Fe3Pd4Pt (I4/mmm), in the unit cell of Fe3Co4Pt; DFT (r2SCAN); calculated band gap: 0.00 eV
chalcopyrite-type NaPN2, under biaxial strain of -0.8% in the (001) plane; PBE0@PBE; calculated band gap: 6.87 eV
HfGeSi4O12 (C2), at 6 gigapascals; hybrid DFT (HSE06); calculated band gap: 6.56 eV
Ge2Sc2Te5 (P-3m1); HSEsol; calculated band gap: 1.10 eV